| Formula | Space group | Case | Method | Remark | Equilibrium activation energy of diffusion by Mo vacancies, from its most stable site (Mo-rich) [eV] | Equilibrium activation energy of diffusion by Mo vacancies, from its most stable site (P-rich) [eV] |
|---|---|---|---|---|---|---|
| hexagonal MoP | P-6m2, hexagonal | Cd solute, rich limits set by the pure elements or spontaneous vacancies, ignoring other compounds | RPBE on r2SCAN geometries | the same calculation in r2SCAN missed its lab check; this route is in doubt | 6.58 | 4.26 |